Computed values

[DFT-LDA] magnesium titanium carbide MgTi2C [R3m], P incorporated on the C sublattice (P_C), 1 in every 7 substituted: electronic DOS in a window of about ±0.4 eV centered on the Fermi energy = 0.748 states/eV per atom
[GGA-PBEsol] Sr3Ga3Al2 intermetallic [P21/m], neutral vacant Sr site (Va_Sr) (15-fold site), 32-atom cell, chemical potentials of the pure elements: defect formation energy = 2.27 eV
[HSE] NaSc7C6 [P1], close pair: calculated max. energy gap near E_F = 0.775 eV, calculated HOMO-LUMO gap = 0.000 eV
[r²SCAN+D3(BJ)] (11-20) As2MgO6 surface [P-31m], 9.6 Å thin film: valence band maximum below the vacuum level = 8.01 eV
[MS-B86bl] (010) SeSnTe surface [Pnma], 6.0 Å thin film: valence band maximum below the vacuum level = 4.90 eV
[r²SCAN] FeCo5Al6 intermetallic [Cmmm]: cell parameter a = 3.994 Å, lattice parameter b = 11.98 Å, c-axis lattice parameter = 5.652 Å, density ρ = 6.290 g cm⁻³, mean distance to the closest neighbouring atom = 2.437 Å, closest atom–atom distance = 2.430 Å
[HISS] Ag2Al6As3PTe4 [Fmm2]: calculated energy band gap = 1.71 eV
[GGA-PBEsol] lanthanum zinc germanide La2Zn6Ge3 [P-62m], Ga incorporated on the Zn sublattice (Ga_Zn) (7-fold site), 1 in every 18 substituted: electronic DOS in a window of about ±0.4 eV centered on the Fermi energy = 0.234 states/eV per atom
[PET-OMat-S (machine-learned potential)] Ba3Sr3AgZn2 intermetallic [P31m], In incorporated on the Zn sublattice (In_Zn), 1 in every 6 substituted (remark: doubtful: it relaxed to a cell whose proportions differ from the given one's by over 8%): substitution energy = -0.63 eV
[HSE] thorium aluminum carbide Th2Al2C3 [Pnnm], (010) face, 5.8 Å thin film (remark: doubtful: it includes the strain energy of another functional's geometry): specific surface energy = 1.84 J m⁻²
[r²SCAN] SrIr2CuGa4 intermetallic [R-3m], (11-20) face, 6.3 Å thin film: mean distance to the closest neighbouring atom = 2.570 Å, extent of the slab's atomic coordinates along the surface normal = 4.365 Å, closest atom–atom distance = 2.438 Å
[GGA-PBEsol] Sc13Cu11B2O26 [P1], close pair (remark: doubtful: the cells may differ in a second way, such as a distortion that only some of them made, so their differences needn't come from the stated change): E_int of the pair (< 0 for attraction) = -3.833 eV
[DFT-LDA] (100) AgBiSTe surface [P4/nmm], 9.4 Å thin film: calculated energy band gap = 0.50 eV
[DFT-LDA] calcium scandium selenide CaScSe2 [P4/mmm], Na incorporated on the Ca sublattice (Na_Ca), 1 in every 8 substituted: electronic DOS in a window of about ±0.4 eV centered on the Fermi energy = 0.436 states/eV per atom
[GGA-PBEsol] ZrPdIn2, (001) film, about 10 Å thick (on the ordered crystal's own axes): cell parameter a = 4.401 Å, lattice parameter b = 10.38 Å, mean distance to the closest neighbouring atom = 2.763 Å, separation of the outermost nuclei along the surface normal = 9.737 Å
[r²SCAN] NbZn2Ga intermetallic [P4/mmm], Ge incorporated on the Ga sublattice (Ge_Ga), 1 in every 8 substituted: electronic DOS in a window of about ±0.4 eV centered on the Fermi energy = 0.216 states/eV per atom
[GGA-PBEsol] barium strontium magnesium oxide Ba2SrMgO [P4/mmm], Y incorporated on the Ba sublattice (Y_Ba), 1 in every 12 substituted: substitution energy = -0.19 eV
[GGA-PBEsol] Ge4C, (11-20) film, about 7 Å thick ({110} on the underlying cubic axes): workfunction = 4.61 eV
[r²SCAN] (010) ordered VTa0.5Nb0.5O4 surface [Immm], 9.8 Å thin film: specific surface energy = 1.15 J m⁻²
[HSE] Mo5RuAgAl intermetallic [Pmm2], neutral antisite Mo on the Ag sublattice (Mo_Ag), supercell of 32 atoms (remark: doubtful: the average over energy may be far from the value at the Fermi level itself, and can even change the other way): electronic DOS in a window of about ±0.4 eV centered on the Fermi energy = 0.496 states/eV per atom
[HISS] VPdAg intermetallic [C2/c]: electronic DOS in a window of about ±0.4 eV centered on the Fermi energy = 0.479 states/eV per atom
[r²SCAN] Co3SiGe2 [P-3m1]: density ρ = 8.338 g cm⁻³, mean distance to the closest neighbouring atom = 2.441 Å, cell parameter a = 4.025 Å, c-axis lattice parameter = 4.969 Å, mean separation ⟨d⟩ between silicon and its 8 closest neighbors = 2.464 Å, mean separation ⟨d⟩ between germanium and its 8 closest neighbors = 2.476 Å
[vdW-DF-cx] TaRuNiCu intermetallic [Pmmm], Pd incorporated on the Cu sublattice (Pd_Cu), 1 in every 8 substituted: electronic DOS in a window of about ±0.4 eV centered on the Fermi energy = 0.309 states/eV per atom
[GGA-PBEsol] magnesium gallium tin arsenide MgGa2SnAs4 [I-42m]: CBM effective mass = 0.03 m_0
[r²SCAN] ZrCuGe2 [P4/nmm], Ag substituting for Cu, 1 in 8: cell parameter a = 3.795 Å, c-axis lattice parameter = 9.277 Å, average nearest-neighbor distance at the 8-coordinate dopant site = 2.639 Å, atomic volume change ΔΩ/Ω_0 = 1.220 %
[GGA-PBEsol] MnFe4PtNi2 intermetallic [Cm], (010) face, 5.4 Å thin film: mean distance to the closest neighbouring atom = 2.340 Å, extent of the slab's atomic coordinates along the surface normal = 4.839 Å, closest atom–atom distance = 2.246 Å
[r²SCAN+D3(BJ)] SSi [Cmc21], 2D sheet, 4 layers thick: mean distance to the closest neighbouring atom = 2.151 Å, separation of the outermost nuclei along the surface normal = 24.44 Å, average layer-to-layer distance = 6.795 Å
[HSE] (100) AsF5ORb2 surface [I4mm], 8.9 Å thin film: EA = 1.96 eV
[GGA-PBEsol] Sc4Co2Au [R-3m], (0001) surface, 14.2 Å film: electronic DOS in a window of about ±0.2 eV centered on the Fermi energy = 0.665 states/eV per atom
[DFT-LDA] Hf2SnS5Se [Cm] (remark: doubtful: it includes the strain energy of another functional's geometry): heat of formation = -1.22 eV atom⁻¹
[DFT-LDA] Cu2GeS4Sr [P3221], neutral vacant S site (Va_S) (site 2 of 2), 24-atom cell, chemical potentials of the pure elements: defect formation energy = 2.40 eV
[HSE] Pd5Ag4 intermetallic [I4/mmm], neutral antisite Ag on the Pd sublattice (Ag_Pd) (next to 6 Ag and 6 Pd), supercell of 27 atoms: electronic DOS in a window of about ±0.4 eV centered on the Fermi energy = 0.368 states/eV per atom